Simulation summary

Sb at the coincidence interface of Mo(110) with β-Si3N4(0001), most stable site, one solute atom per 1.05 nm², matched at 15:2 surface cells, rotated by 19.5°, Si3N4 strained by 3.6% and 1.5% by r2SCAN meta-GGA (remark: an idealized interface, with no sites tried inside the Si3N4) → nearest Mo neighbour distance from the Sb solute 2.70 Å, nearest N neighbour distance from the Sb solute 3.04 Å, nearest Si neighbour distance from the Sb solute 3.36 Å, Q_Bader(Sb solute) -0.30 e, atomic volume of the Sb solute (Voronoi) 18.5 Å³